[r2SCAN+rVV10] α-cristobalite SiO2(101) with 4.9 single silanols per nm², band of the bend of OH bonded to Hf and Si (mixed with the Si-O stretch of OH bonded to Si; bend of OH bonded to Si; the higher in wavenumber of 2 such; 2 modes per cell) at the reacting site before the step Hf-O-H* + HfCl4 → Hf-O-HfCl3* + HCl (earlier: HfCl4 binds at O-H and loses Cl as HCl, then H2O replaces the grafted group's Cl with OH, releasing HCl (three times)), 1.6 nm² cell (remark: such values missed their lab check in r2SCAN+rVV10): mean harmonic wavenumber weighted by IR intensity = 1004 cm⁻¹
[HSE06 at r2SCAN's lattice] indium phosphide, phosphorus self-interstitial (Pᵢ), charge 0, Cs symmetry, local vibrational mode: the 2nd highest of 3 found about its light atoms, in a phonon gap (remark: its lab check passed, but had no case like this): harmonic mode frequency ω (64-site supercell, Brillouin zone sampled at one point) = 280 cm⁻¹
[DFT (r2SCAN)] beta-gallium oxide, beryllium–lithium complex (Be_Ga–Liᵢ), charge 0, at a 4-fold site of Ga, Cs symmetry, local vibrational mode: the highest of 2 (remark: its lab check passed, but had no case like this): harmonic frequency = 978 cm⁻¹
[HSE06 at r2SCAN's lattice] CuAu-I ordered In₀.₅Ga₀.₅As, carbon–carbon complex (C_As–C_As), In and Ga in alternate (001) planes (the real alloy is mostly random), charge +2, C1 symmetry, local vibrational mode: the highest of 4 found about its light atoms, mainly a stretch of C-C: harmonic mode frequency ω (64-site supercell, Brillouin zone sampled at one point) = 1947 cm⁻¹
[rev-vdW-DF2] H-capped (001) face of silicon with 2×1 periodicity, band of the rock of SiH2 bonded to two Si (one mode per cell) at the reacting site before the step H* + H* → H2(g) (with one atom from each of two neighbouring top atoms that aren't dimerised (SiH-H and SiH-H); each site atom also has an outer H), 2.4 nm² cell (remark: less sure, as it couples to atoms that were held): harmonic vibrational frequency = 368 cm⁻¹
[rev-vdW-DF2] (0001) surface of β-Si₃N₄ bearing 6.0 NH₂ and 6.0 NH per square nanometer, band of the N-H stretch of hydrogen-bonded NH2 bonded to Si (the higher in wavenumber of 2 such; one mode per cell) at the reacting site before the step N-H* + N-Hf(NH2)3* → (N)2Hf(NH2)2* + NH3 (earlier: HfCl4 binds at N-H and loses Cl as HCl, then NH3 replaces the grafted group's Cl with NH2, releasing HCl (three times)), 1.5 nm² cell (remark: such values missed their lab check in r2SCAN+rVV10): harmonic vibrational frequency = 3218 cm⁻¹
[r2SCAN+rVV10] clean Rh(111) surface, gain peak (mostly the C-O stretch of CO bonded to three Rh) in the infrared difference spectrum (after less before, reacting groups only, field normal to the surface, 20 cm-1 line width) of the step Ni(CO)4 → Ni(CO)3* + CO*, 1.0 nm² cell (remark: such values missed their lab check in r2SCAN+rVV10; the product may have lower forms): harmonic vibrational frequency = 1766 cm⁻¹
[DFT (r2SCAN)] bixbyite indium oxide, beryllium dopant on an indium site (Be_In), charge -1, C1 symmetry, local vibrational mode: the 3rd highest of 3 found about its light atoms, mostly of atoms other than the defect's Be, in a phonon gap (remark: its lab check passed, but had no case like this): harmonic frequency = 276 cm⁻¹, harmonic vibrational frequency with ¹⁸O substituted for ¹⁶O at an O site 1.66 Å from the defect Be atom = 269 cm⁻¹